r2SCAN gives tetragonal Sn₂ZnPdCa (#119) an absolute value of the nuclear quadrupole coupling constant of zinc of 2.19 MHz, a highest pure quadrupole resonance frequency of zinc of 0.657 MHz, a Sn-site Vzz of 6.87 ×10²¹ V/m² and a tin electric field gradient (EFG) asymmetry parameter of 0.06.
r2SCAN gives tetragonal CoMn₂ (#139) an absolute value of the nuclear quadrupole coupling constant of cobalt of 16.1 MHz and a highest pure quadrupole resonance frequency of cobalt of 3.45 MHz.
r²SCAN+rVV10 predicts that La6SbTe3S2 (C2/m) has an absolute value of the nuclear quadrupole coupling constant of sulfur of 0.543 MHz and a highest pure quadrupole resonance frequency of sulfur of 0.282 MHz.
r2SCAN predicts that CaScB4 (P6/mmm) has an absolute value of the nuclear quadrupole coupling constant of scandium of 6.69 MHz, a highest pure quadrupole resonance frequency of scandium of 1.43 MHz, a B-site Vzz of 0.81 ×10²¹ V/m², a boron electric field gradient (EFG) asymmetry parameter of 0.00, an absolute value of the nuclear quadrupole coupling constant of boron of 0.794 MHz and a highest pure quadrupole resonance frequency of boron of 0.397 MHz.
r2SCAN predicts that Ti3Ta3Pt2 (R32) has an absolute value of the nuclear quadrupole coupling constant of tantalum of 1878 MHz and a highest pure quadrupole resonance frequency of tantalum of 402 MHz.
r2SCAN predicts that orthorhombic CrInMnSe₃ (#63) has an absolute value of the nuclear quadrupole coupling constant of indium of 115 MHz, a highest pure quadrupole resonance frequency of indium of 19.1 MHz, a Cr-site Vzz of 2.21 ×10²¹ V/m², a chromium electric field gradient (EFG) asymmetry parameter of 0.07, an absolute value of the nuclear quadrupole coupling constant of chromium of 8.03 MHz and a highest pure quadrupole resonance frequency of chromium of 4.02 MHz.
r²SCAN+rVV10 predicts that LiTl2RuCl6 (P-3m1) has an absolute value of the nuclear quadrupole coupling constant of chlorine of 26.6 MHz and a highest pure quadrupole resonance frequency of chlorine of 13.4 MHz.
r2SCAN predicts that cubic Ga₄Ru₄La₃ (#217) has an absolute value of the nuclear quadrupole coupling constant of ruthenium of 61.4 MHz, a highest pure quadrupole resonance frequency of ruthenium of 18.4 MHz, a Ga-site Vzz of -7.69 ×10²¹ V/m², a gallium electric field gradient (EFG) asymmetry parameter of 0.00, an absolute value of the nuclear quadrupole coupling constant of gallium of 31.8 MHz and a highest pure quadrupole resonance frequency of gallium of 15.9 MHz.
r²SCAN+U gives triclinic NpCrSr₂O₆ (#2) an absolute value of the nuclear quadrupole coupling constant of chromium of 1.67 MHz and a highest pure quadrupole resonance frequency of chromium of 0.870 MHz.
r2SCAN predicts that Ti4NbZn (C2/m) has an absolute value of the nuclear quadrupole coupling constant of zinc of 3.87 MHz and a highest pure quadrupole resonance frequency of zinc of 1.03 MHz.
r2SCAN gives trigonal Zr₂NH₂ (#164) an absolute value of the nuclear quadrupole coupling constant of nitrogen of 0.171 MHz, a highest pure quadrupole resonance frequency of nitrogen of 0.128 MHz, a H-site Vzz of 0.05 ×10²¹ V/m², a hydrogen electric field gradient (EFG) asymmetry parameter of 0.00, an absolute value of the nuclear quadrupole coupling constant of hydrogen of 0.0032 MHz and a highest pure quadrupole resonance frequency of hydrogen of 0.0024 MHz.
r²SCAN+U+rVV10 predicts that monoclinic MnH₂F₆ (#15) has an absolute value of the nuclear quadrupole coupling constant of hydrogen of 0.252 MHz and a highest pure quadrupole resonance frequency of hydrogen of 0.190 MHz.